Simulation summary

A pair made of Hf on the Al site and Zn on the Al site ($\mathrm{Hf_{Al}}$–$\mathrm{Zn_{Al}}$) in wurtzite aluminum nitride (P6$_3$mc, hexagonal) (charge -1, spin 1/2, about Cs symmetry, nucleus: N with 3 Al at 1.87 to 1.89 Å and 1 Hf at 2.13 Å, 2.13 Å from the atom with the most spin) was studied in r2SCAN on HSE06 geometries, where its quadrupole coupling eQVzz/h of ¹⁴N equals 0.57 MHz and its net spin on the atom (in its Voronoi cell) equals 0.051 electrons.